DFT results

Compound & Space group & Case & Method & Remark & Result \\
\hline
LaAlO3 in non-crystalline form & - & one N2 molecule, at one cell's lowest site, centred 2.43 Å from the nearest atom of the undisturbed glass, closest contact N to O 2.57 Å & r²SCAN on r²SCAN+rVV10 geometries & not checked against measurements; a learned potential made the glass; bonds of the glass change & solution energy (from the free gas, negative if bound) 1.36 eV \\
zirconium boride (ZrB2) & P6/mmm & V_Zr–F complex, F next to 1 B, including the vacancy's formation, F taken from HF with release of H2, removed Zr referred to the pure element & r²SCAN+rVV10 on rescaled r²SCAN geometries & not checked against measurements & solution energy (without zero-point energy) 7.67 eV; solution energy (with zero-point energy from r2SCAN) 7.62 eV \\
tungsten carbide (W2C) & P-31m & V_C–O complex, the lowest of the inequivalent C sites, O next to 4 W and 2 C, including the vacancy's formation, O taken from O2 gas, removed C referred to the pure element & r2SCAN meta-GGA & not checked against measurements & solution energy (without zero-point energy) -1.11 eV; solution energy (with zero-point energy) -1.04 eV \\
nickel silicide (NiSi2) & Fm-3m & La_Ni center, rich limits set by the pure elements or spontaneous vacancies, ignoring other compounds & optB86b-vdW on r²SCAN geometries & not checked against measurements & solution energy (Ni-rich, La from bulk La) 5.18 eV; solution energy (Si-rich, La from bulk La) 4.20 eV \\
Pt-Al compound PtAl2 & Fm-3m & Sb_Al center, rich limits set by the pure elements or spontaneous vacancies, ignoring other compounds & r2SCAN meta-GGA & not checked against measurements & solution energy (Pt-rich, Sb from bulk Sb) -0.43 eV; solution energy (Al-rich, Sb from bulk Sb) 1.02 eV \\
titanium silicide (Ti5Si3) & P63/mcm & Be_Si center & r2SCAN meta-GGA & not checked against measurements & solution energy (against bulk Be and bulk Si) 1.98 eV \\
GeS2 in non-crystalline form & - & one HF molecule, at one cell's lowest site, centred 2.86 Å from the nearest atom of the undisturbed glass, closest contact H to S 2.09 Å & r²SCAN on r²SCAN+rVV10 geometries & not checked against measurements; a learned potential made the glass & solution energy (from the free gas, negative if bound) -0.36 eV \\
added Rh atom in a-La2O3 & - & charge -1, Fermi level at mid-gap, mean over cells' lowest sites & HSE06 on r²SCAN geometries & not checked against measurements; a learned potential made the glass; the glass settled further in some cells & solution energy (against a free Rh atom) -2.47 eV \\
ZrSi2 & Cmcm & interstitial Ti & optB86b-vdW on r²SCAN geometries & not checked against measurements & solution energy (against bulk Ti) 1.65 eV \\
Mo2C & Pbcn & Os on Mo's site & PBEsol on r²SCAN geometries & not checked against measurements & solution energy (against bulk Os and bulk Mo) 1.19 eV \\
TaN & P-6m2 & Cl trapped at a vacancy of N, Cl next to 6 Ta and 8 N, including the vacancy's formation, Cl taken from HCl with release of H2, removed N referred to the pure element & RPBE on rescaled r²SCAN geometries & not checked against measurements & solution energy (without zero-point energy) 6.38 eV; solution energy (with zero-point energy from r2SCAN) 6.42 eV \\
titanium nitride (TiN) & Fm-3m & Cr_Ti center & optB86b-vdW on r²SCAN geometries & not checked against measurements & solution energy (against bulk Cr and bulk Ti) 2.82 eV \\
amorphous Al3O3N & - & one Ne atom, at one cell's lowest site, centred 2.22 Å from the nearest atom of the undisturbed glass, closest contact Ne to O 2.39 Å & r²SCAN+rVV10 & not checked against measurements; a learned potential made the glass & solution energy (from the free gas, negative if bound) 0.61 eV; zero-point correction to the solution energy 0.04 eV \\
Ta4N5 & I4/m & Fe on Ta's site, rich limits set by the pure elements or spontaneous vacancies, ignoring other compounds & PBEsol on r²SCAN geometries & not checked against measurements & solution energy (Ta-rich, Fe from bulk Fe) 3.11 eV; solution energy (N-rich, Fe from bulk Fe) 0.28 eV \\
added Ir atom in a-Na2Si2O5 & - & charge +3, Fermi level at mid-gap, mean over cells' lowest sites & HSE06 on r²SCAN geometries & not checked against measurements; a learned potential made the glass & solution energy (against a free Ir atom) -2.37 eV \\
Ru-Al compound RuAl & Pm-3m & Hf_Ru center & optB86b-vdW on r²SCAN geometries & not checked against measurements & solution energy (against bulk Hf and bulk Ru) 0.31 eV \\
nickel silicide (NiSi) & Pnma & Be_Si center, rich limits set by the pure elements or spontaneous vacancies, ignoring other compounds & r2SCAN meta-GGA & not checked against measurements & solution energy (Ni-rich, Be from bulk Be) -0.54 eV; solution energy (Si-rich, Be from bulk Be) 0.41 eV \\
Rh-Al compound RhAl & Pm-3m & V_Al–Ar complex, Ar next to 8 Rh and 6 Al, including the vacancy's formation, Ar taken from Ar gas, removed Al referred to the pure element & RPBE on rescaled r²SCAN geometries & not checked against measurements & solution energy (without zero-point energy) 8.05 eV; solution energy (with zero-point energy from r2SCAN) 8.10 eV \\
additional Ni atom in organosilicate glass (SiCOH) with a 25% fraction of CH2 bridging groups & - & charge +2, Fermi level at mid-gap, mean over cells' lowest sites & HSE06 on r²SCAN geometries & not checked against measurements; the glass is a bond-switching model & solution energy (against a free Ni atom) 0.73 eV \\
HfB2 & P6/mmm & interstitial N, most stable site, N next to 2 B, N taken from NH3 with release of H2 & r2SCAN meta-GGA & not checked against measurements & solution energy (without zero-point energy) 4.68 eV; solution energy (with zero-point energy) 4.28 eV \\
molybdenum phosphide (MoP) & P-6m2 & K_Mo center & RPBE on r²SCAN geometries & not checked against measurements & solution energy (against bulk K and bulk Mo) 5.46 eV \\
tungsten silicide (WSi2) & I4/mmm & Pd_Si center & PBEsol on r²SCAN geometries & not checked against measurements; may not be converged with the cell's size & solution energy (against bulk Pd and bulk Si) 1.84 eV \\
IrSi & Pnma & Bi on Ir's site & optB86b-vdW on r²SCAN geometries & not checked against measurements & solution energy (against bulk Bi and bulk Ir) 3.82 eV \\
NbSi2 & P6222 & Au on Si's site, rich limits set by the pure elements or spontaneous vacancies, ignoring other compounds & PBEsol on r²SCAN geometries & not checked against measurements & solution energy (Nb-rich, Au from bulk Au) 0.76 eV; solution energy (Si-rich, Au from bulk Au) 1.75 eV \\